First-principles data

| crystal | symmetry | functional | remark | result |
|---|---|---|---|---|
| TaGaO₄ | #216 | optB86b-vdW | doubtful | hole mass (harmonic mean over directions) 3.481 m_e |
| HgCdSTe | #160 | HSE06 | - | calculated band gap 0.00 eV |